DFT results

With PBEsol on HSE06 geometries, we obtain for the point defect N_i in bixbyite indium(III) oxide (charge +1, spin 1, about C1 symmetry, nucleus: In with 6 O at 2.09 to 2.36 Å and 1 N at 2.33 Å, 2.33 Å from the atom with the most spin) an indium-115 quadrupole coupling constant eQV_zz/h of 135 MHz and a N↑ − N↓ in the atom's Voronoi cell of 0.014 electrons.